monoclinic LaYO₂(O₂) [P2₁/m]; r2SCAN meta-GGA; heat of formation: -3.17 eV per atom